At the optB88-vdW//rev-vdW-DF2 level, the CHCHCHCHCHCH* + O* → CHCHCHCCHCH* + OH* step on the (100) surface of Rh (remark: the same calculation in rev-vdW-DF2 missed its lab check) shows an E_act vs. separately adsorbed reactants of 1.67 eV.

At the r2SCAN+rVV10//rev-vdW-DF2 level, the reaction Ru(MeCp)2* + H* → Ru(MeCp)* + MeCpH* on Ru(0001) precovered with 10.1 H per nm² (1.59 nm² cell, MeCpH: 1-methylcyclopentadiene) (remark: the same calculation in rev-vdW-DF2 missed its lab check on clean surfaces' barriers; the search may have missed a lower arrangement of the layer; the path may rise further; only an estimate, as no saddle converged) shows an E_act vs. separately adsorbed reactants of 1.19 eV.

At the r2SCAN+rVV10//rev-vdW-DF2 level, the CH3C(O)2CHC(CH)O* + O* → CH3C(O)2CHC(C)O* + OH* step on the (100) surface of Ir (remark: the same calculation in rev-vdW-DF2 missed its lab check) shows an E_act vs. separately adsorbed reactants of 1.05 eV.

According to optB88-vdW//rev-vdW-DF2, the reaction CH3OH* + Cl* → CH3O* + HCl* on Mo(110) precovered with 5.3 Cl per nm² (1.12 nm² cell) (remark: the same calculation in rev-vdW-DF2 missed its lab check on clean surfaces' barriers; the layer rearranges into a higher form than its reference, and a lower one may exist) has an E_act vs. separately adsorbed reactants of 0.91 eV.

According to r2SCAN+rVV10//rev-vdW-DF2, the reaction MoF5* + SiI3* → MoF4* + SiFI3* on Si-terminated hexagonal MoSi2(10-11) (remark: the same calculation in rev-vdW-DF2 missed its lab check; the surface itself rearranges; an adsorbate has partly split; the path's real top is probably higher; only an estimate, as no saddle converged) has an E_act vs. separately adsorbed reactants of 2.38 eV.

According to RPBE//rev-vdW-DF2, the reaction Ti(N(CH3)2)3(Cp)* + H* → Ti(N(CH3)2)2(Cp)* + HN(CH3)2* on Si-terminated C54-TiSi2(111) precovered with 13.2 H per nm² (1.82 nm² cell) (remark: the surface itself rearranges; the layer rearranges into a lower form than its reference; the layer has a lower arrangement that the search missed; the barrier may be too high, as the path starts above the reactants' lowest state; the layer rearranges into a higher form than its reference, and a lower one may exist; the search may have missed a lower arrangement of the layer; may include a further rebuilding of the surface; the barrier may be too low, as DFT didn't follow the whole path; a lower path may have been missed; DFT didn't follow the whole path) has an E_act vs. separately adsorbed reactants of 3.39 eV.

According to rev-vdW-DF2, the reaction NH3* + F* → NH2* + HF* on Al-terminated NiAl(100) (remark: this method missed its lab check; a lower minimum lies just before the saddle; a reactant or product has no intact minimum) has an E_act vs. separately adsorbed reactants of 1.78 eV.

At the RPBE//rev-vdW-DF2 level, the reaction Al(N(CH3)2)3* + RuCl2(CO)3* → Al(N(CH3)2)3Cl* + RuCl(CO)3* on Al/Ru-terminated RuAl(110) (remark: the saddle is only one stage's, and another may be higher; a much lower path may exist; DFT didn't follow the whole path) shows an E_act vs. separately adsorbed reactants of 2.98 eV.